Calculated properties

Task: estimate the r²SCAN+rVV10 result for Zn3Al2Te6 (R3).
Answer: computed lowest direct bandgap 2.17 eV and computed electronic band gap Eg with SOC included 1.86 eV